First-principles data

- c-In2O3, Zn(In)–Sn(In), charge +1, spin 1/2, on the In site with 6 O at a mean 2.19 Å and the In site with 6 O at a mean 2.19 Å, about C1 symmetry, nucleus: In with 6 O at 2.12 to 2.26 Å, 2.26 Å from the atom with the most spin: HSE06 (remark: a lower, rearranged state exists; the isotropic part lacks core polarization) isotropic hyperfine coupling constant a_iso for ¹¹⁵In -59.4 MHz, axial hyperfine parameter b for indium-115 (with A∥ = a + 2b) -2.29 MHz
- zinc-blende InP (F-43m, cubic), Va(P)–Mg(In), charge +1, spin 1/2, about C3v symmetry, nucleus: In with 3 P at 2.52 Å, with the most spin, mean of 3 alike: r2SCAN on HSE06 geometries (remark: this charge is never the stable one; the isotropic part lacks core polarization; in a test radical the isotropic part was over 25% off the all-electron value) isotropic hyperfine coupling constant a_iso for ¹¹⁵In 193 MHz, axial hyperfine parameter b for indium-115 (with A∥ = a + 2b) 51.1 MHz